DFT results

| Formula | Case | Method | Remark | Result |
|---|---|---|---|---|
| wurtzite-phase Al0.67Sc0.33N (0001) layer between two grounded Ti-terminated TiN (111) contacts | 8 cation planes thick, ordered alloy with zigzag chains of the rarer cation, rock-salt TiN strained to fit the film, single domain, with 1/3 O added for each outermost cation at its top interface, polarized toward the top interface, planes counted from the interface that the polarization points away from | r²SCAN+rVV10 | not checked against measurements; the electrode is strained by up to 5.6% | mean cation Bader charge in cation plane 7 2.23 e; mean cation Bader charge in cation plane 8 2.01 e |
| amorphous oxide of Ga and Zn in the atomic ratio 1:1 | O atom (bonded to 2 Ga and 1 Zn; 2.63 Å from the defect) at an O vacancy holding one H (charge -1; as H on metal; the missing O was bonded to 2 Ga and 1 Zn; nearest metals Ga at 1.4 Å, Ga at 2.0 Å, Zn at 2.0 Å, Ga at 3.3 Å and Ga at 3.5 Å) | HSE06 on r²SCAN geometries | such values missed their lab check; a learned potential made the glass; metals trap two of the electrons; includes a lasting rearrangement of the glass | quadrupole coupling C_Q of ¹⁷O 5.82 MHz |
| Ga–N bond cleavage in GaF2(H2O)-NHGa(OH)2(H2O) (a cluster model of GaN) by F⁻ in aqueous solution | explicit solvation by 3 further H2O, 1 mol dm⁻³ etchant, mechanism in which the metal first coordinates the new ligand | ωB97M-V/C-PCM//B3LYP-D4 | this method missed its lab check; the metal has fewer neighbors than in many solids, so may react far more easily than its film; the metal may hold too few waters; ωB97M-V's barriers on metals are below measured ones; forms with a further bridge, which can be much lower, were left out | Gibbs energy barrier at 25 °C (largest rise from the reactants or any minimum reached first) 59.3 kJ/mol; log10 of the Eyring rate per bond in s⁻¹ (25 °C, 1 mol/L of etchant) 2.4 |
| amorphous WO3 | one He atom, at one cell's bottleneck, centred 4.13 Å from the nearest atom of the undisturbed glass, closest contact He to O 4.14 Å | r²SCAN+rVV10 | a learned potential made the glass; its cells are open ones, with large voids; the barrier is only a lower bound for its path; a lower path may be missing; the top is approximate, as no saddle converged | length of the hop over the barrier 1.5 Å; largest net move of an atom of the glass in the hop over the barrier 0.0 Å; barrier of that single hop from its shallower side (at coarser settings) 0.00 eV; barrier of that single hop from its deeper side (at coarser settings) 0.00 eV |